DFT results

Within HSE, Pt2SnGeSe2 (space group P2_1) is found to have a ΔEf of -0.68 eV/atom.